Calculated properties

PBE predicts that a (100) thin film of hafnium oxide (thickness of about 10 Å, with substitution of the outermost O by S) has an electron affinity (EA) of 4.6 eV.

PBEsol predicts that the (100) surface of HfThSi2O8 (I-4m2) (6.9 Å film) has an electron affinity (EA) of 3.0 eV.

r2SCAN+rVV10 gives a sheet of molysite (FeCl3) (R-3) (1 layer) (remark: not the ground state) an electron affinity (EA) of 6.5 eV.

LAK gives a two-dimensional (2D) nanosheet of MgSnI4Br2 an electron affinity (EA) of 5.1 eV.

PBE gives a (11-20)-oriented surface of trigonal ordered In0.5Ga0.5Sb (P3m1) (8.9 Å thick layer) an electron affinity (EA) of 3.8 eV.

rSCAN gives a (100)-oriented surface of orthorhombic Ga2AlAs3 (Imm2) (4.1 Å thick layer) an electron affinity (EA) of 3.7 eV.

LDA gives the (111) surface of diamond-cubic Ge (Fd-3m) (9.8 Å film, hydrogen-capped) an electron affinity (EA) of 3.4 eV.

PBE+D3(BJ) predicts that a (0001)-oriented surface of α-quartz silica (12.7 Å thick layer) has an electron affinity (EA) of 4.5 eV. In the lab, SiO2 (amorphous) shows an electron affinity of 0.9 eV (300 K, approximate).